{"compound": "In4Ga2PAs5", "space_group": "C2", "system": "neutral Ga vacancy, 36-atom cell, from the pure elements", "method": "r2SCAN+rVV10", "remark": "doubtful", "E_form [eV]": 3.68}
{"compound": "Co2Ni2GeSi3", "space_group": "Pm", "system": "neutral Si vacancy (next to 4 Co, 2 Ni and 2 Si), 32-atom cell, from the pure elements", "method": "GGA-PBEsol", "E_form [eV]": 3.49}
{"compound": "tetragonal LaVNiP₂", "space_group": "I4̄m2", "system": "neutral v_P defect, 25-atom cell, from the pure elements", "method": "r2SCAN meta-GGA", "remark": "doubtful: it includes the strain energy of another functional's geometry", "E_form [eV]": 3.40}
{"compound": "La5Pb3S", "space_group": "P63/mcm", "system": "neutral S interstitial, 36-atom cell, from the pure elements", "method": "vdW-DF3-opt2", "remark": "doubtful: it includes the strain energy of another functional's geometry", "E_form [eV]": -2.40}
{"compound": "Sn3Ge5Se2Te6", "space_group": "Cm", "system": "neutral Sn vacancy (site 3 of 3), 48-atom cell, from the pure elements", "method": "GGA-PBEsol", "E_form [eV]": 0.82}
{"compound": "CaLa2Bi9", "space_group": "P4/mmm", "system": "neutral H interstitial, 24-atom cell, from the pure elements", "method": "r2SCAN meta-GGA", "E_form [eV]": 1.01}
{"compound": "trigonal InSb₂Se₃", "space_group": "P3̄m1", "system": "neutral Sbᵢ defect, 48-atom cell, from the pure elements", "method": "DFT-LDA", "remark": "doubtful: it includes the strain energy of another functional's geometry", "E_form [eV]": 1.60}
{"compound": "FeTa2S6", "space_group": "C2/m", "system": "neutral S vacancy (site 2 of 3), 27-atom cell, from the pure elements", "method": "r2SCAN+rVV10", "E_form [eV]": 2.32}
{"compound": "LaRu2GeN", "space_group": "Cmcm", "system": "neutral Ge vacancy, 30-atom cell, from the pure elements", "method": "optB88-vdW", "remark": "doubtful: it includes the strain energy of another functional's geometry", "E_form [eV]": 2.80}
{"compound": "monoclinic ordered CdS₀.₁₂₅Se₀.₁₂₅Te₀.₇₅", "space_group": "Cm", "system": "neutral V_Te defect (site 5 of 6), 32-atom cell, from the pure elements", "method": "HSE06 hybrid DFT", "remark": "doubtful: it includes the strain energy of another functional's geometry", "E_form [eV]": 2.88}
{"compound": "Bi₂STeI₂", "system": "neutral V_Bi defect (next to 3 I, 2 S and 1 Te) in a sheet, 36-atom cell, from the pure elements", "method": "BLYP", "remark": "doubtful: it includes the strain energy of another functional's geometry", "E_form [eV]": 1.96}
{"compound": "monoclinic Cd₄SnSe₅", "space_group": "C2/m", "system": "neutral V_Cd defect (site 1 of 2), 30-atom cell, from the pure elements", "method": "HSE06 hybrid DFT", "remark": "doubtful: it includes the strain energy of another functional's geometry", "E_form [eV]": 1.47}
{"compound": "trigonal CrMoCN", "space_group": "P3̄m1", "system": "neutral V_Mo defect (next to 6 C), 32-atom cell, from the pure elements", "method": "HSE06 hybrid DFT", "remark": "doubtful: it includes the strain energy of another functional's geometry", "E_form [eV]": 4.15}
{"compound": "Ca2PdNi3As4", "space_group": "P-4m2", "system": "neutral Ni vacancy (4-fold site), 30-atom cell, from the pure elements", "method": "GGA-PBEsol", "E_form [eV]": 0.67}
{"compound": "trigonal Ge₄Si₅C₃", "space_group": "P3m1", "system": "neutral Ge_C defect (site 2 of 3), 36-atom cell, from the pure elements", "method": "r2SCAN meta-GGA", "E_form [eV]": -1.18}
{"compound": "tetragonal LaCu₃Ga₄", "space_group": "P4/mmm", "system": "neutral Cu_Ga defect, 32-atom cell, from the pure elements", "method": "HSE06 hybrid DFT", "remark": "doubtful: it includes the strain energy of another functional's geometry", "E_form [eV]": 0.69}